DFT results

α-Al2O3 (space group R-3c), Ge on Al's site next to Zr on Al's site, charge +1, spin 1/2, about C3 symmetry, nucleus: O with 1 Ge at 1.82 Å and 3 Al at 1.88 to 2.06 Å, 1.82 Å from the atom with the most spin, mean of 3 alike
functional: r2SCAN on HSE06 geometries
remark: this charge is never the stable one; in a test radical the isotropic part was over 25% off the all-electron value
¹⁷O Fermi contact term: -52.7 MHz
electron–nuclear dipolar coupling constant T for ¹⁷O (A∥ = A_iso + 2T): -9.09 MHz

polar orthorhombic hafnium dioxide (space group Pca21), complex formed by a Si-on-Hf substitution and an O vacancy defect, charge +1, spin 1/2, on the O site with 4 Hf at a mean 2.18 Å, about C1 symmetry, nucleus: O with 4 Hf at 2.12 to 2.23 Å, 2.21 Å from the atom with the most spin
functional: HSE06 hybrid DFT
remark: the electron may be partly the host's own
¹⁷O Fermi contact term: -13.4 MHz
electron–nuclear dipolar coupling constant T for ¹⁷O (A∥ = A_iso + 2T): -3.92 MHz
quadrupolar coupling constant χ of oxygen-17: -1.35 MHz
asymmetry parameter of the electric-field-gradient (EFG) tensor: 0.38
spin density integrated over the atom's Voronoi cell: 0.060 electrons
l = 0 projected spin population in the atom's PAW sphere: 0.001 electrons